Crystal	Method	Remark	Effective work function [eV]
a-ZrO2 covered by largely disordered CaCr, with 2 O/nm² at the interface	r²SCAN	a learned potential made the glass; this method failed its lab check	3.567